PET-OMat-S (machine-learned potential) predicts that Mg5ZnSe5Te (space group P3) (remark: without LO-TO splitting) has a highest zone-center phonon of 291 cm⁻¹. r2SCAN gives Ca3MgMo4O16 (space group C2) (+3% shear strain between [001] and [010]) an energy relative to the unstrained cell of -0.778 meV/atom and a shear stress of -0.364 GPa. r2SCAN gives Ta7In (space group Cmmm) a lattice constant a of 6.629 Å, a lattice constant b of 13.12 Å, a lattice constant c of 3.397 Å, a density of 15.52 g/cm³, a mean distance to the nearest neighbour of 2.851 Å and a shortest distance from In to its first shell of neighbours of 2.995 Å. WC predicts that Ge7Se6Te (space group C2/m) (at 1.5 GPa) has a volume of 22.5 Å³ per atom.